AlB2P3 (space group P3m1), (11-20) surface, 6.8 Å film | PET-OMat-S (machine-learned potential) | surface energy per unit area 0.9 J m⁻²
ordered Sn0.25Ge0.25Si0.5O2 (space group Immm) | r²SCAN+D3(BJ) | hole conductivity effective mass (directional harmonic mean) 1.341 mₑ